Q: What does r2SCAN+U give for SrCeInBr$_{6}$ (P-31c, trigonal)?
A: The electrons per atom (filled shells, Br 4p) is 5.5 and the band centre from the valence band top (filled shells, Br 4p) is -2.31 eV.

Task: estimate the r2SCAN meta-GGA result for Ba$_{2}$Pd$_{3}$InSn$_{4}$ (P-4m2, tetragonal).
Answer: electrons per atom (filled shells, In 5p) 2.2, band centre from the Fermi level (filled shells, In 5p) -3.49 eV, electrons per atom (filled shells, Sn 5s) 1.5, band centre from the Fermi level (filled shells, Sn 5s) -7.30 eV, electrons per atom (filled shells, Sn 5p) 3.0 and band centre from the Fermi level (filled shells, Sn 5p) -2.53 eV

Q: What does r2SCAN meta-GGA give for Sc$_{2}$MgMn (P4/mmm, tetragonal)?
A: The electrons per atom (filled shells, Sc 3d) is 2.0, the band centre from the Fermi level (filled shells, Sc 3d) is -1.20 eV, the electrons per atom (filled shells, Mn 3d) is 5.5 and the band centre from the Fermi level (filled shells, Mn 3d) is -3.16 eV.

Q: What does r2SCAN+rVV10 give for AlSbTe3 (P21/m)?
A: The electrons per atom (filled shells, Te 5p) is 4.3 and the band centre from the valence band top (filled shells, Te 5p) is -2.70 eV.

Q: What does r2SCAN meta-GGA give for Mg$_{2}$CoRuSb$_{2}$ (Ibam, orthorhombic)?
A: The electrons per atom (filled shells, Co 3d) is 8.1, the band centre from the Fermi level (filled shells, Co 3d) is -1.69 eV, the electrons per atom (filled shells, Ru 4d) is 7.8, the band centre from the Fermi level (filled shells, Ru 4d) is -2.35 eV, the electrons per atom (filled shells, Sb 5s) is 1.7 and the band centre from the Fermi level (filled shells, Sb 5s) is -10.17 eV.

Task: estimate the r2SCAN meta-GGA result for Ni$_{3}$Rh$_{3}$Ga$_{2}$ (Pmmm, orthorhombic).
Answer: electrons per atom (filled shells, Ga 4p) 2.3 and band centre from the Fermi level (filled shells, Ga 4p) -4.24 eV

Q: What does r2SCAN meta-GGA give for BaRh$_{2}$Zn$_{2}$ (I4/mmm, tetragonal)?
A: The electrons per atom (filled shells, Ba 5p) is 6.0, the band centre from the Fermi level (filled shells, Ba 5p) is -12.92 eV, the electrons per atom (filled shells, Rh 4d) is 8.9, the band centre from the Fermi level (filled shells, Rh 4d) is -1.54 eV, the electrons per atom (filled shells, Zn 3d) is 10 and the band centre from the Fermi level (filled shells, Zn 3d) is -6.78 eV.

Q: What does r2SCAN+rVV10 give for Ba$_{5}$SiSb$_{2}$ (Pnma, orthorhombic)?
A: The electrons per atom (filled shells, Ba 5p) is 6.0, the band centre from the valence band top (filled shells, Ba 5p) is -13.63 eV, the electrons per atom (filled shells, Si 3p) is 4.3, the band centre from the valence band top (filled shells, Si 3p) is -0.51 eV, the electrons per atom (filled shells, Sb 5s) is 1.8 and the band centre from the valence band top (filled shells, Sb 5s) is -7.95 eV.

Task: estimate the r2SCAN+rVV10 result for Tl2SiTe3 (P-1).
Answer: electrons per atom (filled shells, Te 5p) 4.3 and band centre from the valence band top (filled shells, Te 5p) -2.11 eV

Task: estimate the r2SCAN meta-GGA result for CsCoC$_{4}$O$_{4}$ (I-4, tetragonal).
Answer: electrons per atom (filled shells, O 2p) 4.5 and band centre from the valence band top (filled shells, O 2p) -6.19 eV

Q: What does r2SCAN meta-GGA give for K$_{2}$LaIO$_{6}$ (Fm-3m, cubic)?
A: The electrons per atom (filled shells, I 5p) is 1.4, the band centre from the valence band top (filled shells, I 5p) is -5.67 eV, the electrons per atom (filled shells, O 2p) is 4.9 and the band centre from the valence band top (filled shells, O 2p) is -1.91 eV.

Q: What does r2SCAN meta-GGA give for SnOF2 (P21)?
A: The electrons per atom (filled shells, F 2p) is 5.6 and the band centre from the valence band top (filled shells, F 2p) is -3.47 eV.

Q: What does r2SCAN+rVV10 give for FrHg$_{5}$Cl$_{11}$ (C2/m, monoclinic)?
A: The electrons per atom (filled shells, Hg 5d) is 9.9, the band centre from the valence band top (filled shells, Hg 5d) is -5.29 eV, the electrons per atom (filled shells, Cl 3p) is 5.6 and the band centre from the valence band top (filled shells, Cl 3p) is -1.52 eV.

Q: What does r2SCAN meta-GGA give for Ag$_{2}$F$_{5}$ (C2/m, monoclinic)?
A: The electrons per atom (filled shells, Ag 4d) is 9.1, the band centre from the valence band top (filled shells, Ag 4d) is -3.04 eV, the electrons per atom (filled shells, F 2p) is 5.6 and the band centre from the valence band top (filled shells, F 2p) is -3.16 eV.

Task: estimate the r2SCAN meta-GGA result for Cu6Zn3Ga2 (C2/m).
Answer: electrons per atom (filled shells, Ga 4p) 3.1 and band centre from the Fermi level (filled shells, Ga 4p) -3.86 eV

Q: What does r2SCAN+rVV10 give for SbTe$_{2}$ (Cmce, orthorhombic)?
A: The electrons per atom (filled shells, Sb 5s) is 1.9, the band centre from the Fermi level (filled shells, Sb 5s) is -9.11 eV, the electrons per atom (filled shells, Sb 5p) is 2.8, the electrons per atom (filled shells, Te 5s) is 1.9, the band centre from the Fermi level (filled shells, Te 5s) is -11.06 eV and the electrons per atom (filled shells, Te 5p) is 4.2.

Task: estimate the r2SCAN+rVV10 result for C$_{17}$H$_{9}$Cl$_{2}$NO$_{3}$Zn (P-1, triclinic).
Answer: electrons per atom (filled shells, C 2p) 2.6, band centre from the valence band top (filled shells, C 2p) -5.30 eV, electrons per atom (filled shells, O 2p) 4.4, band centre from the valence band top (filled shells, O 2p) -4.92 eV, electrons per atom (filled shells, Cl 3p) 5.7 and band centre from the valence band top (filled shells, Cl 3p) -1.57 eV

Task: estimate the r2SCAN meta-GGA result for Au$_{5}$Sb (C2/m, monoclinic).
Answer: electrons per atom (filled shells, Au 5d) 9.7, band centre from the Fermi level (filled shells, Au 5d) -4.39 eV, electrons per atom (filled shells, Sb 5s) 1.9, band centre from the Fermi level (filled shells, Sb 5s) -9.29 eV, electrons per atom (filled shells, Sb 5p) 3.4 and band centre from the Fermi level (filled shells, Sb 5p) -4.29 eV

Q: What does r2SCAN meta-GGA give for LaMgPd$_{2}$Si$_{2}$ (P-3m1, trigonal)?
A: The electrons per atom (filled shells, La 5d) is 2.2, the band centre from the Fermi level (filled shells, La 5d) is -2.19 eV, the electrons per atom (filled shells, La 4f) is 0.1, the band centre from the Fermi level (filled shells, La 4f) is -1.67 eV, the electrons per atom (filled shells, Pd 4d) is 9.3 and the band centre from the Fermi level (filled shells, Pd 4d) is -3.81 eV.

Q: What does r2SCAN meta-GGA give for Sc$_{3}$GaS$_{2}$ (Immm, orthorhombic)?
A: The electrons per atom (filled shells, S 3p) is 4.7 and the band centre from the Fermi level (filled shells, S 3p) is -5.04 eV.

Q: What does r2SCAN meta-GGA give for LaHfSbO6 (P-31c)?
A: The electrons per atom (filled shells, La 5d) is 1.0, the band centre from the valence band top (filled shells, La 5d) is -2.27 eV, the electrons per atom (filled shells, La 4f) is 0.2, the band centre from the valence band top (filled shells, La 4f) is -1.23 eV, the electrons per atom (filled shells, Hf 5d) is 1.6 and the band centre from the valence band top (filled shells, Hf 5d) is -2.64 eV.

Q: What does r2SCAN+rVV10 give for C13H19N5O3 (P-1)?
A: The electrons per atom (filled shells, N 2p) is 3.5 and the band centre from the valence band top (filled shells, N 2p) is -4.54 eV.

Task: estimate the r2SCAN+rVV10 result for SnHBr$_{3}$ (P2$_{1}$/c, monoclinic).
Answer: electrons per atom (filled shells, Sn 5s) 1.9, band centre from the valence band top (filled shells, Sn 5s) -4.78 eV, electrons per atom (filled shells, Sn 5p) 1.5, electrons per atom (filled shells, H 1s) 0.5, band centre from the valence band top (filled shells, H 1s) -5.50 eV and electrons per atom (filled shells, Br 4p) 5.3

Q: What does r2SCAN meta-GGA give for ScZr$_{5}$P$_{6}$ (C2/m, monoclinic)?
A: The electrons per atom (filled shells, Sc 3d) is 1.9, the band centre from the Fermi level (filled shells, Sc 3d) is -3.38 eV, the electrons per atom (filled shells, Zr 4d) is 3.1, the electrons per atom (filled shells, P 3p) is 3.9 and the band centre from the Fermi level (filled shells, P 3p) is -4.03 eV.

Task: estimate the r2SCAN meta-GGA result for NiInSn (F-43m, cubic).
Answer: electrons per atom (filled shells, Sn 5s) 1.3, band centre from the Fermi level (filled shells, Sn 5s) -7.67 eV, electrons per atom (filled shells, Sn 5p) 2.7 and band centre from the Fermi level (filled shells, Sn 5p) -3.48 eV

Task: estimate the r2SCAN meta-GGA result for HfTi$_{6}$In$_{5}$ (Immm, orthorhombic).
Answer: electrons per atom (filled shells, In 5p) 2.5 and band centre from the Fermi level (filled shells, In 5p) -2.99 eV

Q: What does r2SCAN meta-GGA give for Cs$_{4}$AmO$_{5}$ (I4, tetragonal)?
A: The electrons per atom (filled shells, O 2p) is 4.8 and the band centre from the valence band top (filled shells, O 2p) is -2.12 eV.

Q: What does r2SCAN meta-GGA give for ZrNb$_{2}$Ge$_{2}$ (P4/mbm, tetragonal)?
A: The electrons per atom (filled shells, Ge 4p) is 2.8 and the band centre from the Fermi level (filled shells, Ge 4p) is -3.87 eV.

Q: What does r2SCAN meta-GGA give for NH$_{4}$La(SO$_{4}$)$_{2}$ (P2$_{1}$/m, monoclinic)?
A: The electrons per atom (filled shells, N 2p) is 4.2, the band centre from the valence band top (filled shells, N 2p) is -7.09 eV, the electrons per atom (filled shells, H 1s) is 0.4, the band centre from the valence band top (filled shells, H 1s) is -7.18 eV, the electrons per atom (filled shells, La 5d) is 1.1 and the band centre from the valence band top (filled shells, La 5d) is -4.04 eV.

Task: estimate the r2SCAN meta-GGA result for MgIr$_{2}$Ga (P4/mmm, tetragonal).
Answer: electrons per atom (filled shells, Ir 5d) 8.3, band centre from the Fermi level (filled shells, Ir 5d) -2.50 eV, electrons per atom (filled shells, Ga 4s) 1.1, band centre from the Fermi level (filled shells, Ga 4s) -7.72 eV, electrons per atom (filled shells, Ga 4p) 2.3 and band centre from the Fermi level (filled shells, Ga 4p) -4.45 eV

Q: What does r2SCAN meta-GGA give for spinel CdCr$_{2}$S$_{4}$?
A: The electrons per atom (filled shells, Cd 4d) is 10, the band centre from the valence band top (filled shells, Cd 4d) is -8.06 eV, the electrons per atom (filled shells, Cr 3d) is 4.6, the band centre from the valence band top (filled shells, Cr 3d) is -1.95 eV, the electrons per atom (filled shells, S 3p) is 4.8 and the band centre from the valence band top (filled shells, S 3p) is -2.72 eV.

Task: estimate the r2SCAN meta-GGA result for Mg2NiPt (Cmmm).
Answer: electrons per atom (filled shells, Ni 3d) 9.1, band centre from the Fermi level (filled shells, Ni 3d) -1.41 eV, electrons per atom (filled shells, Pt 5d) 9.4 and band centre from the Fermi level (filled shells, Pt 5d) -3.62 eV